Computed values

Task: estimate the ωB97X-D3(BJ) result for gaseous Rh(CNMe)⁺ (triplet, cation of: (methyl isocyanide)rhodium).
Answer: zero-point vibrational energy (ZPVE) 1.298 eV, lowest harmonic wavenumber ν̃_min 146 cm-1 and largest harmonic wavenumber 3197 cm-1

Task: estimate the ωB97X-D3(BJ) result for gaseous IrCp(PH3)⁻ (doublet, anion of: (cyclopentadienyl)(phosphine)iridium).
Answer: zero-point vibrational energy (ZPVE) 2.982 eV

Task: estimate the ωB97X-D3(BJ) result for gaseous InHI2⁻ (doublet, anion of: hydridodiiodoindium).
Answer: zero-point vibrational energy (ZPVE) 0.176 eV

Task: estimate the ωB97X-D3(BJ) result for gaseous WClBr2⁺ (triplet, cation of: dibromochlorotungsten) (remark: a ground state's spin is unsure).
Answer: zero-point vibrational energy (ZPVE) 0.079 eV

Q: What does ωB97X-D3(BJ) give for gaseous Mo(C4H6) (name: (butadiene)molybdenum) (remark: a ground state's spin is unsure)?
A: The zero-point vibrational energy (ZPVE) is 2.343 eV.

Task: estimate the ωB97X-D3(BJ) result for gaseous Ni(CO)2(NMe3)⁺ (doublet, cation of: dicarbonyl(trimethylamine)nickel).
Answer: zero-point vibrational energy (ZPVE) 3.788 eV

Q: What does ωB97X-D3(BJ) give for gaseous PbF⁺ (singlet, cation of: lead monofluoride)?
A: The zero-point vibrational energy (ZPVE) is 0.039 eV and the harmonic frequency ωe is 633 cm-1.

Task: estimate the ωB97X-D3(BJ) result for gaseous HfF(OH)3 (name: fluorotrihydroxohafnium).
Answer: zero-point vibrational energy (ZPVE) 1.046 eV, lowest harmonic wavenumber ν̃_min 115 cm-1 and largest harmonic wavenumber 4042 cm-1

Task: estimate the ωB97X-D3(BJ) result for gaseous Hf(NEt2)4 (name: tetrakis(diethylamido)hafnium).
Answer: zero-point vibrational energy (ZPVE) 15.159 eV

Q: What does ωB97X-D3(BJ) give for gaseous Cu(acac)(PF3)⁺ (doublet, cation of: (acetylacetonato)(trifluorophosphine)copper)?
A: The zero-point vibrational energy (ZPVE) is 3.317 eV.

Task: estimate the ωB97X-D3(BJ) result for gaseous TeOBr2⁻ (doublet, anion of: dibromooxotellurium).
Answer: zero-point vibrational energy (ZPVE) 0.094 eV

Q: What does ωB97X-D3(BJ) give for gaseous BaS (name: barium monosulfide)?
A: The zero-point vibrational energy (ZPVE) is 0.026 eV and the harmonic frequency ωe is 426 cm-1.

Q: What does ωB97X-D3(BJ) give for gaseous SnH2(PMe3) (name: dihydrido(trimethylphosphine)tin)?
A: The zero-point vibrational energy (ZPVE) is 3.462 eV.

Q: What does ωB97X-D3(BJ) give for gaseous SiMe3(Me-amd) (name: (N,N'-dimethylacetamidinato)trimethylsilane)?
A: The zero-point vibrational energy (ZPVE) is 6.661 eV.

Q: What does ωB97X-D3(BJ) give for gaseous SnH3(NMe2) (name: (dimethylamido)trihydridotin)?
A: The zero-point vibrational energy (ZPVE) is 2.792 eV.

Q: What does ωB97X-D3(BJ) give for gaseous FeCl2(CO)2⁺ (sextet, cation of: dicarbonyldichloroiron) (remark: a ground state's spin is unsure)?
A: The zero-point vibrational energy (ZPVE) is 0.474 eV, the lowest harmonic wavenumber ν̃_min is 40 cm-1 and the largest harmonic wavenumber is 2363 cm-1.

Task: estimate the ωB97X-D3(BJ) result for gaseous Pd(hfac) (name: (hexafluoroacetylacetonato)palladium).
Answer: zero-point vibrational energy (ZPVE) 1.839 eV

Task: estimate the ωB97X-D3(BJ) result for gaseous Zn(NEtMe)2⁺ (doublet, cation of: bis(ethylmethylamido)zinc).
Answer: zero-point vibrational energy (ZPVE) 5.989 eV

Task: estimate the ωB97X-D3(BJ) result for gaseous CrOBr3⁺ (singlet, cation of: tribromooxochromium) (remark: a ground state's spin is unsure).
Answer: zero-point vibrational energy (ZPVE) 0.209 eV, lowest harmonic wavenumber ν̃_min 103 cm-1 and largest harmonic wavenumber 1229 cm-1

Task: estimate the ωB97X-D3(BJ) result for gaseous MgCl(OiPr) (name: chloro(isopropoxo)magnesium).
Answer: zero-point vibrational energy (ZPVE) 2.712 eV

Task: estimate the ωB97X-D3(BJ) result for gaseous SnH2Cl (name: chlorodihydridotin).
Answer: zero-point vibrational energy (ZPVE) 0.369 eV

Q: What does ωB97X-D3(BJ) give for gaseous BiMe⁺ (doublet, cation of: methylbismuth)?
A: The zero-point vibrational energy (ZPVE) is 0.928 eV, the lowest harmonic wavenumber ν̃_min is 499 cm-1 and the largest harmonic wavenumber is 3158 cm-1.

Task: estimate the ωB97X-D3(BJ) result for gaseous MgCl(NHMe)⁻ (doublet, anion of: chloro(methylamido)magnesium).
Answer: zero-point vibrational energy (ZPVE) 1.459 eV, lowest harmonic wavenumber ν̃_min 79 cm-1 and largest harmonic wavenumber 3568 cm-1

Q: What does ωB97X-D3(BJ) give for gaseous ZrH4 (name: zirconium tetrahydride)?
A: The zero-point vibrational energy (ZPVE) is 0.604 eV, the lowest harmonic wavenumber ν̃_min is 535 cm-1 and the largest harmonic wavenumber is 1784 cm-1.